We ran N12 on CsVBr6 (C2/m) and found that its formation energy is -0.9 eV per atom.

We ran LDA on MoRh2W (P4/mmm) and found that its formation energy is -0.2 eV per atom.

We ran r²SCAN on Te4Zr (P4/mcc) (using the TiTe4 cell parameters) and found that its density of states within about 0.2 eV of the Fermi level is 0.257 states/eV per atom.

When NiO6Sc2Si (R-3) is calculated with PBEsol, the formation energy is -2.7 eV per atom.